Relaxed structures from a DFT study of Mo on Si's site near the interface of amorphous SiO2 on monolayer MoS2

They can include metastable forms and reference structures, such as a clean host or a free molecule. Learned potentials proposed many of the starting structures, and made any amorphous part.

A periodic cell (H8Mo17O86S32Si40, charge -2), relaxed in r2SCAN+rVV10:
183
Lattice="12.6898 0 0 0 10.9897 0 0 0 22.2049" pbc="T T T"
S 0.311 0.71 1.396
S 3.479 0.717 1.394
S 6.655 0.718 1.385
S 9.826 0.714 1.385
S 1.899 3.467 1.398
S 5.069 3.46 1.4
S 8.244 3.46 1.398
S 11.414 3.465 1.397
S 0.308 6.207 1.415
S 3.48 6.199 1.405
S 6.656 6.2 1.413
S 9.842 6.207 1.417
S 8.254 8.943 1.383
S 11.418 8.943 1.401
S 1.89 8.962 1.411
S 5.068 8.951 1.393
Mo 9.826 2.539 2.947
Mo 0.311 2.55 2.945
Mo 3.475 8.034 2.949
Mo 6.668 8.04 2.943
Mo 5.07 10.794 2.939
Mo 8.238 10.778 2.932
Mo 11.404 10.779 2.941
Mo 3.482 2.545 2.952
Mo 6.658 2.543 2.95
Mo 1.898 5.289 2.963
Mo 5.064 5.285 2.958
Mo 8.251 5.284 2.96
Mo 11.412 5.287 2.966
Mo 0.309 8.043 2.965
Mo 9.83 8.039 2.959
Mo 1.903 10.783 2.954
S 0.311 0.711 4.482
S 3.491 0.713 4.503
S 6.659 0.706 4.495
S 9.809 0.702 4.485
S 11.414 3.448 4.499
S 1.897 3.456 4.507
S 5.072 3.454 4.507
S 8.246 3.452 4.508
S 0.307 6.207 4.523
S 3.486 6.208 4.511
S 6.659 6.209 4.503
S 9.826 6.208 4.519
S 1.902 8.956 4.512
S 5.075 8.957 4.473
S 8.241 8.959 4.5
S 11.411 8.96 4.512
H 11.903 0.882 6.406
H 4.892 8.98 6.686
H 11.838 6.328 7.024
O 11.4 1.153 7.188
O 4.84 8.965 7.654
O 11.162 3.767 7.773
O 11.301 6.412 7.822
H 10.416 7.961 7.812
O 9.859 8.758 7.834
O 0.858 2.582 7.992
Si 11.917 2.373 8.082
O 7.42 9.622 8.105
O 5.452 0.38 8.614
Si 5.876 9.802 8.552
Si 11.065 5.072 8.722
O 3.304 1.916 8.912
Si 8.625 8.828 8.851
Si 1.758 2.131 9.272
O 8.146 7.355 9.346
O 5.736 2.836 9.432
O 9.588 5.161 9.363
Si 4.779 1.544 9.487
O 11.576 2.004 9.645
O 6.876 5.107 9.55
O 1.118 0.706 9.794
O 12.222 4.944 9.846
Si 8.246 5.874 9.934
O 5.816 9.207 10.056
O 4.279 4.835 10.245
O 8.969 9.625 10.22
Si 5.762 4.202 10.284
O 1.534 3.253 10.443
Si 12.329 0.84 10.484
O 1.896 5.842 10.498
O 11.429 10.489 10.535
O 4.029 7.369 10.612
Si 0.813 4.668 10.781
Si 3.416 5.951 11.02
O 4.669 1.191 11.065
Si 4.764 8.68 11.138
Si 9.935 10.451 11.178
O 9.435 1.012 11.294
O 3.629 9.813 11.368
O 8.287 5.762 11.553
O 6.055 4.02 11.873
O 12.649 1.282 12.019
Si 3.96 0.215 12.133
O 10.747 5.668 12.121
O 7.206 1.801 12.406
O 0.414 4.781 12.365
Si 8.827 1.86 12.532
O 9.328 3.405 12.46
O 5.587 8.419 12.521
O 0.908 9.857 12.475
O 2.583 0.907 12.602
Si 9.32 5.04 12.556
O 3.456 5.786 12.64
O 9.916 9.82 12.686
O 12.681 7.375 12.769
Si 1.058 0.445 12.863
Si 6.253 2.939 13.046
Si 12.082 5.887 13.004
O 4.968 10.801 13.341
Si 0.867 8.554 13.429
O 2.402 8.029 13.613
O 7.471 9.986 13.637
O 4.849 2.404 13.652
Si 5.931 9.533 13.665
O 9.201 1.02 13.883
Si 9.019 10.378 13.945
Si 3.001 6.566 13.982
O 9.052 5.512 14.072
O 7.062 3.536 14.325
O 0.738 0.643 14.417
O 11.618 5.769 14.558
O 1.797 5.799 14.766
O 0.244 9.05 14.849
O 3.054 3.614 15.023
O 4.267 6.675 14.984
Si 4.201 2.508 15.143
O 5.592 8.93 15.114
Si 10.133 5.841 15.245
O 9.481 9.764 15.341
Si 0.394 10.515 15.543
O 3.579 1.117 15.671
Si 2.043 4.582 15.81
Si 6.92 3.26 15.923
O 9.72 7.262 15.873
Si 4.878 7.774 15.999
O 11.756 0.04 16.241
O 5.341 3.002 16.186
O 0.708 3.761 16.21
O 7.764 1.955 16.407
O 10.071 4.675 16.362
O 1.655 10.486 16.546
Si 9.398 8.7 16.578
O 7.476 4.527 16.75
O 3.715 8.467 16.894
Si 2.727 0.629 16.968
O 5.956 7.151 17.044
O 2.713 5.12 17.183
O 7.879 8.862 17.167
Si 8.927 4.549 17.515
O 1.966 1.9 17.612
Si 0.693 2.928 17.624
O 9.764 0.748 17.701
Si 11.381 0.66 17.697
O 11.986 2.178 17.783
O 10.423 8.928 17.776
Si 8.5 1.719 17.861
O 3.723 10.911 18.019
Si 6.737 8.16 18.084
O 9.044 3.172 18.345
Si 3.947 9.319 18.273
O 9.082 5.822 18.431
O 5.551 9.173 18.617
Si 2.136 5.168 18.716
H 6.97 0.355 18.821
O 0.994 3.999 18.805
O 12.03 10.761 18.839
O 7.438 1.184 18.95
O 1.506 6.615 18.97
O 7.428 7.54 19.39
O 2.887 8.828 19.381
Mo 11.092 9.185 19.614
O 3.322 4.953 19.794
Si 8.784 6.675 19.775
H 3.73 4.092 19.899
Si 1.648 7.902 19.969
O 10.093 7.524 20.094
O 0.195 8.577 20.083
O 10.259 10.102 20.729
O 8.358 5.604 20.907
H 2.102 7.445 21.283
H 7.729 5.863 21.59

A periodic cell (H8Mo17O86S32Si40, charge +1, net moment 1 μB), relaxed in HSE06+D3(BJ):
183
Lattice="12.6898 0 0 0 10.9897 0 0 0 22.2049" pbc="T T T"
S 0.776 0.077 1.389
S 3.949 0.076 1.39
S 7.119 0.077 1.395
S 10.291 0.075 1.39
S 2.364 2.825 1.393
S 5.536 2.821 1.401
S 8.708 2.819 1.398
S 11.88 2.824 1.392
S 0.78 5.565 1.395
S 3.948 5.561 1.398
S 7.109 5.557 1.422
S 10.302 5.558 1.402
S 2.365 8.314 1.391
S 5.537 8.315 1.396
S 8.706 8.319 1.395
S 11.887 8.317 1.398
Mo 0.779 1.907 2.926
Mo 3.948 1.905 2.93
Mo 7.124 1.905 2.937
Mo 10.295 1.904 2.932
Mo 5.526 4.646 2.944
Mo 8.715 4.646 2.938
Mo 2.363 4.651 2.935
Mo 11.884 4.655 2.932
Mo 0.783 7.396 2.931
Mo 3.948 7.395 2.927
Mo 7.126 7.401 2.933
Mo 10.29 7.395 2.925
Mo 8.706 10.145 2.928
Mo 2.363 10.15 2.926
Mo 5.533 10.151 2.93
Mo 11.881 10.153 2.928
S 0.777 0.077 4.466
S 3.943 0.079 4.463
S 7.121 0.071 4.471
S 10.288 0.067 4.458
S 2.361 2.817 4.47
S 5.532 2.813 4.477
S 8.714 2.816 4.476
S 11.886 2.826 4.456
S 0.776 5.569 4.473
S 3.943 5.569 4.475
S 7.124 5.566 4.473
S 10.296 5.569 4.471
S 2.364 8.319 4.464
S 5.536 8.312 4.456
S 8.71 8.314 4.467
S 11.879 8.315 4.46
H 4.918 8.887 6.739
O 11.161 1.407 7.06
H 11.891 6.713 7.329
O 4.635 9.602 7.312
H 10.802 0.583 7.392
O 11.004 3.965 7.712
H 10.212 8.299 7.742
O 11.071 6.636 7.821
O 9.673 9.105 7.771
O 0.651 2.712 7.945
Si 11.71 2.552 8.048
O 7.186 9.839 8.045
Si 5.644 10.091 8.47
Si 10.858 5.259 8.676
O 5.295 0.648 8.766
Si 8.412 9.073 8.776
O 3.109 2.13 8.916
Si 1.552 2.311 9.241
O 8.017 7.564 9.198
O 9.362 5.321 9.271
O 5.513 3.124 9.507
O 6.655 5.38 9.549
Si 4.568 1.829 9.566
O 11.389 2.179 9.611
O 0.929 0.892 9.794
O 12.008 5.129 9.804
Si 8.063 6.105 9.848
O 5.469 9.26 9.843
O 8.734 9.854 10.152
Si 5.569 4.495 10.347
O 4.098 5.14 10.337
O 1.302 3.438 10.397
Si 12.146 1.038 10.479
O 1.676 6.025 10.484
O 11.202 10.716 10.49
Si 0.595 4.852 10.74
O 3.676 7.644 10.805
Si 3.151 6.176 11.109
Si 4.531 8.947 11.095
Si 9.696 10.691 11.098
O 9.156 1.237 11.209
O 4.407 1.547 11.154
O 3.472 10.14 11.347
O 8.142 6.051 11.468
O 5.903 4.337 11.936
O 12.444 1.456 12.022
O 10.577 5.956 12.057
Si 3.746 0.505 12.182
O 9.162 3.657 12.309
O 0.202 4.977 12.326
Si 8.633 2.133 12.448
Si 9.162 5.284 12.438
O 5.483 8.781 12.406
O 7.01 2.109 12.465
O 0.752 10.064 12.565
O 9.681 10.061 12.601
O 2.364 1.134 12.722
O 3.117 5.934 12.723
O 12.537 7.595 12.799
Si 0.838 0.661 12.916
Si 11.91 6.114 12.943
Si 6.095 3.267 13.117
O 4.763 0.094 13.381
Si 0.699 8.758 13.504
Si 5.76 9.828 13.61
O 7.285 10.32 13.663
O 9.076 1.31 13.796
O 4.693 2.779 13.776
O 2.208 8.205 13.757
Si 8.843 10.685 13.846
O 8.888 5.657 13.984
Si 2.778 6.724 14.084
O 6.935 3.836 14.398
O 0.433 0.871 14.463
O 11.449 5.977 14.496
O 0.065 9.269 14.925
O 1.628 5.997 14.989
O 4.129 6.825 14.982
O 5.456 9.113 15.023
Si 9.958 6.03 15.125
O 9.373 10.062 15.235
Si 4.118 2.824 15.288
O 2.911 3.86 15.348
Si 0.298 10.723 15.595
O 9.45 7.46 15.69
O 3.587 1.387 15.789
Si 4.79 7.954 15.913
Si 6.834 3.58 15.989
Si 1.873 4.833 16.078
O 5.273 3.322 16.314
O 9.972 4.95 16.327
Si 9.222 8.909 16.331
O 11.787 0.188 16.548
O 7.686 2.271 16.471
O 0.582 3.956 16.546
O 1.652 10.702 16.471
O 7.42 4.826 16.851
O 5.916 7.375 16.948
O 3.653 8.632 16.86
Si 2.696 0.818 16.999
O 7.83 9.108 17.141
Si 8.904 4.824 17.527
O 2.487 5.459 17.456
O 10.411 9.035 17.451
O 9.654 1.016 17.76
O 1.908 2.008 17.751
Si 11.238 0.865 17.884
Si 8.414 2.037 17.909
Si 0.673 3.049 17.899
Si 6.665 8.366 18.001
O 3.646 0.055 18.062
O 11.996 2.249 18.195
O 0.286 8.314 18.243
Si 3.892 9.461 18.227
O 9.048 3.46 18.373
O 9.193 6.077 18.484
O 5.473 9.306 18.619
H 6.743 0.847 18.843
O 7.383 1.531 19.038
Si 2.204 5.186 19.038
Mo 11.379 8.959 18.992
O 1.047 4.042 19.124
O 11.534 10.784 19.131
O 7.407 7.741 19.299
O 2.781 8.9 19.295
Si 1.402 8.092 19.447
H 4.008 4.002 19.654
O 1.657 6.549 19.73
Si 8.781 7.003 19.721
O 3.542 4.814 19.849
O 10.094 8.037 19.898
O 0.317 8.732 20.547
O 8.672 6.212 21.09
H 0.276 8.64 21.513
H 7.849 6.032 21.558

A periodic cell (H8Mo17O86S32Si40, net moment 2 μB), relaxed in HSE06+D3(BJ):
183
Lattice="12.6898 0 0 0 10.9897 0 0 0 22.2049" pbc="T T T"
S 0.464 0.12 1.397
S 3.643 0.122 1.39
S 6.82 0.119 1.398
S 9.989 0.116 1.403
S 2.056 2.87 1.396
S 5.235 2.865 1.4
S 8.407 2.863 1.403
S 11.573 2.87 1.4
S 0.47 5.612 1.403
S 3.643 5.603 1.395
S 6.814 5.599 1.411
S 10.002 5.605 1.416
S 2.05 8.361 1.402
S 5.235 8.358 1.392
S 8.41 8.363 1.401
S 11.568 8.36 1.408
Mo 6.819 1.948 2.939
Mo 9.991 1.948 2.941
Mo 0.473 1.951 2.933
Mo 3.644 1.95 2.93
Mo 2.059 4.697 2.938
Mo 5.227 4.693 2.94
Mo 8.41 4.691 2.943
Mo 11.579 4.699 2.945
Mo 0.468 7.443 2.941
Mo 3.644 7.436 2.924
Mo 6.825 7.441 2.929
Mo 9.986 7.44 2.943
Mo 2.057 10.199 2.93
Mo 5.228 10.195 2.929
Mo 8.402 10.188 2.939
Mo 11.574 10.193 2.942
S 5.232 8.351 4.446
S 0.476 0.121 4.473
S 3.641 0.124 4.464
S 6.812 0.115 4.474
S 9.982 0.114 4.473
S 2.06 2.863 4.472
S 5.228 2.86 4.475
S 8.406 2.86 4.481
S 11.582 2.87 4.463
S 0.474 5.614 4.482
S 3.643 5.614 4.473
S 6.818 5.611 4.473
S 9.989 5.61 4.484
S 2.062 8.364 4.465
S 8.399 8.357 4.477
S 11.573 8.36 4.478
H 4.934 9.035 6.649
O 11.273 1.375 7.074
O 4.731 9.773 7.23
H 11.951 6.635 7.256
H 10.912 0.555 7.416
O 11.097 3.938 7.72
H 10.301 8.277 7.743
O 11.173 6.602 7.816
O 9.759 9.08 7.765
O 0.756 2.698 7.943
O 7.276 9.817 8.038
Si 11.815 2.531 8.056
Si 5.733 10.103 8.445
Si 10.959 5.235 8.687
Si 8.504 9.063 8.78
O 5.442 0.648 8.851
O 3.216 2.101 8.913
Si 1.658 2.287 9.239
O 8.13 7.558 9.231
O 9.469 5.312 9.29
O 5.594 3.147 9.505
Si 4.671 1.838 9.595
O 11.503 2.167 9.619
O 6.77 5.377 9.571
O 5.481 9.162 9.729
O 1.032 0.866 9.776
O 12.111 5.098 9.808
Si 8.176 6.098 9.882
O 8.823 9.874 10.136
O 4.216 5.186 10.344
O 1.409 3.411 10.397
Si 5.67 4.506 10.365
Si 12.255 1.012 10.477
O 1.771 5.995 10.491
O 11.297 10.702 10.464
Si 0.695 4.821 10.754
O 3.703 7.67 10.867
Si 3.234 6.177 11.134
Si 4.617 8.951 11.055
Si 9.796 10.692 11.093
O 9.264 1.239 11.207
O 4.492 1.602 11.185
O 3.607 10.185 11.296
O 8.255 6.039 11.498
O 5.995 4.323 11.948
O 12.56 1.418 12.015
O 10.688 5.934 12.077
Si 3.86 0.516 12.192
O 9.27 3.646 12.326
O 0.301 4.936 12.336
O 5.637 8.816 12.312
O 7.12 2.104 12.475
Si 8.744 2.12 12.464
Si 9.273 5.271 12.478
O 0.86 10.024 12.564
O 9.803 10.052 12.583
O 2.466 1.101 12.741
O 3.202 5.903 12.738
O 12.655 7.552 12.82
Si 0.939 0.619 12.928
Si 12.017 6.076 12.974
Si 6.197 3.254 13.133
O 4.889 0.079 13.364
Si 0.802 8.729 13.524
Si 5.902 9.816 13.564
O 7.421 10.315 13.639
O 9.203 1.291 13.794
O 4.797 2.752 13.783
O 2.316 8.184 13.769
Si 8.985 10.659 13.858
O 9.004 5.641 14.018
Si 2.877 6.701 14.103
O 7.027 3.836 14.408
O 0.512 0.835 14.459
O 11.558 5.921 14.52
O 5.585 9.052 14.936
O 0.156 9.245 14.929
O 1.724 5.98 15.001
O 4.235 6.793 14.982
Si 10.071 6.024 15.172
O 9.541 10.035 15.216
Si 4.211 2.805 15.295
O 2.996 3.833 15.323
Si 0.374 10.699 15.614
O 9.6 7.465 15.697
O 3.683 1.37 15.796
Si 4.912 7.943 15.881
Si 6.931 3.573 16.003
Si 1.968 4.803 16.08
O 5.363 3.318 16.316
O 10.058 4.939 16.369
Si 9.405 8.92 16.384
O 7.781 2.259 16.46
O 0.666 3.944 16.535
O 1.751 10.679 16.451
O 11.887 0.192 16.559
O 3.787 8.677 16.791
O 7.507 4.815 16.867
O 6.023 7.375 16.926
Si 2.772 0.802 16.999
O 7.914 9.14 17.02
O 2.615 5.402 17.45
O 10.483 9.058 17.53
Si 8.985 4.813 17.571
O 1.977 1.997 17.732
O 9.742 0.992 17.758
Si 11.327 0.812 17.93
Si 8.505 2.003 17.903
Si 0.731 3.031 17.89
Si 6.806 8.401 17.931
O 3.713 0.052 18.074
O 12.054 2.248 18.177
Si 4.032 9.463 18.185
O 0.48 8.187 18.29
O 9.105 3.43 18.393
O 5.623 9.369 18.532
O 9.261 6.031 18.554
H 6.926 0.702 18.842
O 7.442 1.492 19.006
Si 2.347 5.11 19.034
O 1.129 4.027 19.111
Mo 11.596 8.936 19.097
O 7.534 7.796 19.228
O 11.68 10.821 19.185
O 3.009 8.812 19.269
Si 1.614 8.018 19.448
H 4.122 3.82 19.475
Si 8.902 7.07 19.733
O 3.681 4.609 19.789
O 1.923 6.479 19.779
O 10.199 7.995 20.015
O 0.648 8.696 20.614
O 8.557 6.316 21.117
H 7.666 5.989 21.242
H 0.821 8.69 21.561

A periodic cell (H8Mo17O86S32Si40, charge -1, net moment 1 μB), relaxed in HSE06+D3(BJ):
183
Lattice="12.6898 0 0 0 10.9897 0 0 0 22.2049" pbc="T T T"
S 0.284 0.402 1.516
S 3.444 0.409 1.511
S 6.624 0.407 1.498
S 9.805 0.399 1.503
S 8.218 3.148 1.506
S 1.867 3.155 1.517
S 5.038 3.151 1.511
S 11.39 3.154 1.512
S 0.282 5.903 1.523
S 3.446 5.892 1.511
S 6.627 5.882 1.504
S 9.819 5.889 1.523
S 5.03 8.644 1.495
S 8.225 8.641 1.491
S 11.389 8.643 1.511
S 1.845 8.666 1.541
Mo 6.629 2.234 3.044
Mo 9.8 2.23 3.044
Mo 5.04 4.981 3.048
Mo 8.221 4.978 3.045
Mo 3.443 7.727 3.04
Mo 6.636 7.724 3.021
Mo 9.8 7.727 3.046
Mo 5.039 10.483 3.035
Mo 8.21 10.47 3.031
Mo 0.284 2.234 3.052
Mo 3.456 2.237 3.051
Mo 1.869 4.982 3.058
Mo 11.388 4.982 3.06
Mo 0.277 7.734 3.063
Mo 1.869 10.485 3.064
Mo 11.385 10.475 3.05
S 5.05 8.635 4.539
S 0.281 0.404 4.59
S 3.465 0.407 4.59
S 6.628 0.398 4.574
S 9.782 0.393 4.57
S 1.871 3.148 4.59
S 8.217 3.146 4.583
S 11.384 3.149 4.572
S 5.046 3.151 4.586
S 0.281 5.899 4.601
S 3.457 5.901 4.586
S 6.633 5.903 4.573
S 9.794 5.897 4.59
S 1.87 8.649 4.598
S 8.205 8.641 4.567
S 11.376 8.647 4.59
H 4.818 8.909 6.707
O 11.255 1.395 7.069
H 11.963 6.551 7.152
H 11.06 0.513 7.387
O 4.593 9.343 7.536
O 9.71 8.875 7.618
O 11.157 3.93 7.726
H 10.288 8.096 7.655
O 11.255 6.576 7.8
O 0.807 2.66 7.909
O 7.239 9.636 7.912
Si 11.866 2.518 8.047
Si 5.749 9.963 8.463
O 5.457 0.558 8.623
Si 11.039 5.224 8.693
Si 8.499 8.952 8.677
O 3.276 2.057 8.848
Si 1.722 2.245 9.195
O 9.555 5.303 9.307
O 8.137 7.497 9.286
Si 4.74 1.71 9.479
O 5.704 2.996 9.459
O 11.577 2.145 9.61
O 6.856 5.253 9.567
O 1.092 0.82 9.721
O 12.208 5.091 9.793
Si 8.231 6.025 9.91
O 5.726 9.296 9.929
O 8.879 9.895 9.925
Si 5.753 4.351 10.328
O 4.274 4.978 10.29
Si 12.316 0.956 10.432
O 1.484 3.367 10.354
O 11.354 10.649 10.372
O 1.884 5.947 10.469
Si 0.791 4.784 10.731
O 3.975 7.495 10.65
O 4.579 1.352 11.043
Si 9.832 10.636 10.961
O 9.34 1.19 11.116
Si 3.38 6.072 11.052
Si 4.737 8.817 11.09
O 3.613 9.951 11.332
O 8.307 5.947 11.523
O 6.066 4.183 11.912
O 12.621 1.329 11.973
Si 3.919 0.347 12.111
O 10.749 5.799 12.081
O 9.307 3.547 12.324
O 0.395 4.872 12.31
O 7.181 1.961 12.394
Si 8.802 2.011 12.405
O 5.636 8.603 12.421
O 9.77 9.934 12.418
Si 9.326 5.169 12.502
O 0.905 9.927 12.483
O 2.539 1.002 12.607
O 3.379 5.879 12.662
O 12.677 7.463 12.787
Si 1.022 0.517 12.854
Si 12.08 5.974 12.975
Si 6.267 3.098 13.088
O 4.954 10.951 13.292
Si 0.851 8.639 13.461
Si 5.923 9.687 13.603
O 7.452 10.16 13.63
O 9.256 1.143 13.706
O 4.867 2.579 13.706
O 2.365 8.09 13.687
Si 9.025 10.512 13.757
O 9.074 5.543 14.041
Si 2.962 6.624 14.037
O 0.664 0.746 14.391
O 7.105 3.656 14.364
O 11.627 5.8 14.518
O 1.799 5.832 14.848
O 0.218 9.17 14.855
O 4.271 6.739 14.978
O 5.538 9.031 15.008
O 9.66 9.874 15.066
Si 4.261 2.629 15.216
O 3.068 3.681 15.176
Si 10.15 5.922 15.201
Si 0.419 10.624 15.544
O 3.704 1.205 15.717
O 9.723 7.371 15.725
Si 2.039 4.654 15.937
Si 4.915 7.866 15.934
Si 6.995 3.387 15.964
O 5.422 3.117 16.24
Si 9.449 8.861 16.322
O 11.854 0.15 16.357
O 7.866 2.09 16.426
O 0.729 3.808 16.383
O 10.104 4.84 16.396
O 1.739 10.587 16.463
O 7.542 4.645 16.82
O 7.898 9.094 16.782
O 6.069 7.297 16.929
O 3.795 8.544 16.884
Si 2.808 0.69 16.967
O 2.717 5.242 17.281
Si 9 4.676 17.573
O 10.353 9.103 17.579
O 2.067 1.942 17.655
O 12.675 7.792 17.738
Si 11.438 0.656 17.836
O 9.839 0.863 17.794
Si 0.785 2.943 17.778
Si 6.897 8.391 17.833
Si 8.581 1.841 17.885
O 3.748 10.953 18.048
O 12.132 2.126 18.056
Si 4.108 9.387 18.243
O 9.131 3.286 18.377
O 5.737 9.372 18.446
O 9.193 5.864 18.596
H 6.979 0.526 18.773
Mo 11.826 8.678 18.848
Si 2.399 5.05 18.872
O 11.992 10.623 18.943
O 7.487 1.319 18.955
O 1.154 3.987 18.961
O 7.735 7.878 19.097
H 4.121 3.694 19.308
O 3.249 8.783 19.445
O 2.01 6.433 19.535
O 3.713 4.492 19.642
Si 9.025 7.054 19.673
O 10.424 7.8 19.898
Si 2.07 7.913 20.203
O 0.615 8.564 20.219
O 8.55 6.477 21.116
H 7.627 6.234 21.183
H 2.615 7.727 21.549

A periodic cell (H8Mo17O86S32Si40, charge +2), relaxed in HSE06+D3(BJ):
183
Lattice="12.6898 0 0 0 10.9897 0 0 0 22.2049" pbc="T T T"
S 0.943 0.063 1.395
S 4.112 0.06 1.403
S 7.277 0.062 1.406
S 10.451 0.06 1.393
S 2.528 2.808 1.402
S 5.696 2.805 1.413
S 8.866 2.803 1.406
S 12.041 2.807 1.397
S 0.944 5.547 1.399
S 4.111 5.546 1.41
S 7.265 5.54 1.436
S 10.459 5.54 1.403
S 2.531 8.299 1.399
S 5.697 8.301 1.406
S 8.862 8.305 1.4
S 12.053 8.3 1.398
Mo 0.939 1.892 2.932
Mo 4.109 1.889 2.941
Mo 7.284 1.889 2.946
Mo 10.456 1.888 2.935
Mo 2.524 4.635 2.942
Mo 8.875 4.63 2.943
Mo 12.044 4.639 2.933
Mo 0.946 7.379 2.932
Mo 4.111 7.38 2.937
Mo 7.285 7.387 2.941
Mo 10.45 7.378 2.922
Mo 2.524 10.134 2.934
Mo 5.694 10.135 2.942
Mo 8.867 10.129 2.932
Mo 12.043 10.138 2.926
Mo 5.685 4.629 2.956
S 10.453 0.049 4.455
S 0.935 0.061 4.468
S 4.105 0.061 4.473
S 7.285 0.054 4.477
S 2.52 2.802 4.476
S 5.693 2.796 4.487
S 8.877 2.8 4.481
S 12.045 2.811 4.458
S 0.936 5.553 4.474
S 4.102 5.554 4.484
S 7.286 5.551 4.48
S 10.458 5.556 4.47
S 2.523 8.301 4.469
S 5.698 8.298 4.471
S 8.874 8.297 4.467
S 12.04 8.299 4.454
O 11.085 1.446 7.046
H 4.717 8.703 6.961
H 10.726 0.622 7.381
O 4.531 9.554 7.359
H 11.921 6.827 7.518
O 10.952 3.995 7.706
H 10.129 8.297 7.717
O 9.58 9.096 7.727
O 11.032 6.671 7.841
O 0.59 2.724 7.937
Si 11.648 2.577 8.043
O 7.099 9.834 8.027
Si 5.566 10.087 8.48
O 5.212 0.65 8.722
Si 10.805 5.284 8.678
Si 8.334 9.074 8.751
O 3.047 2.146 8.9
Si 1.492 2.322 9.232
O 7.938 7.569 9.188
O 9.302 5.337 9.255
Si 4.502 1.825 9.549
O 5.462 3.11 9.509
O 6.593 5.376 9.538
O 11.328 2.194 9.604
O 0.868 0.905 9.789
O 11.955 5.146 9.803
Si 7.997 6.11 9.835
O 5.431 9.301 9.885
O 8.677 9.863 10.116
Si 5.513 4.486 10.339
O 4.036 5.119 10.336
O 1.245 3.448 10.39
Si 12.085 1.051 10.471
O 1.626 6.037 10.48
O 11.143 10.727 10.48
Si 0.546 4.863 10.733
O 3.656 7.629 10.786
O 4.336 1.521 11.133
Si 3.104 6.173 11.101
Si 4.477 8.945 11.113
Si 9.632 10.694 11.072
O 9.089 1.238 11.194
O 3.394 10.116 11.374
O 8.085 6.055 11.455
O 5.854 4.341 11.929
O 12.379 1.465 12.018
O 10.522 5.959 12.05
Si 3.676 0.497 12.179
O 9.107 3.658 12.294
O 0.154 4.985 12.321
Si 8.575 2.136 12.433
Si 9.105 5.284 12.418
O 5.413 8.773 12.436
O 6.953 2.112 12.472
O 0.682 10.074 12.574
O 9.603 10.056 12.575
O 2.301 1.136 12.728
O 3.065 5.942 12.719
O 12.474 7.603 12.801
Si 0.77 0.672 12.913
Si 11.856 6.117 12.93
Si 6.043 3.278 13.114
O 4.7 0.106 13.38
Si 0.641 8.762 13.501
Si 5.688 9.838 13.623
O 7.218 10.32 13.681
O 9.024 1.309 13.782
O 4.641 2.795 13.776
O 2.149 8.21 13.758
Si 8.777 10.689 13.818
O 8.833 5.648 13.969
Si 2.724 6.73 14.078
O 6.882 3.854 14.395
O 0.36 0.882 14.465
O 11.4 5.971 14.488
O 0.012 9.27 14.933
O 1.578 6.004 14.993
O 4.075 6.832 14.981
O 5.385 9.139 15.049
Si 9.909 6.003 15.103
O 9.319 10.055 15.212
Si 4.069 2.84 15.286
O 2.842 3.851 15.35
Si 0.266 10.725 15.587
O 9.393 7.436 15.685
O 3.566 1.395 15.8
Si 4.73 7.957 15.917
Si 6.774 3.61 15.984
Si 1.821 4.839 16.078
O 5.213 3.366 16.314
O 9.928 4.937 16.318
Si 9.123 8.887 16.268
O 1.626 10.701 16.45
O 7.611 2.291 16.477
O 11.769 0.16 16.589
O 0.53 3.965 16.566
O 7.377 4.848 16.852
O 5.873 7.381 16.943
O 3.593 8.606 16.887
Si 2.665 0.817 16.992
O 7.793 9.101 17.155
O 10.378 8.995 17.397
Si 8.862 4.83 17.52
O 2.44 5.464 17.458
O 9.607 1.042 17.721
O 1.858 1.992 17.748
Si 11.182 0.911 17.861
Si 8.351 2.053 17.901
Si 0.647 3.052 17.909
Si 6.609 8.358 18.01
O 3.605 0.048 18.063
O 11.962 2.256 18.224
O 0.214 8.344 18.214
Si 3.835 9.453 18.238
O 8.996 3.47 18.373
O 9.177 6.091 18.471
O 5.415 9.284 18.64
H 6.616 0.941 18.811
Mo 11.315 8.989 18.892
O 7.359 1.499 19.039
Si 2.157 5.202 19.039
O 1.031 4.031 19.141
O 11.401 10.768 19.125
O 7.375 7.737 19.3
O 2.695 8.919 19.302
Si 1.327 8.104 19.449
H 4 4.107 19.703
O 1.548 6.559 19.705
Si 8.755 7.01 19.707
O 10.075 8.087 19.846
O 3.494 4.9 19.875
O 0.189 8.729 20.506
O 8.73 6.252 21.091
H 0.092 8.597 21.471
H 7.945 6.041 21.611
